With PBE, we obtain for Cr6Cu2CN [Fm-3m] (remark: doubtful: the cell and its end members may not have kept one structure) an energy of mixing from Cr3CuN and Cr3CuC in the Pm-3m structure of 1.083 meV/atom.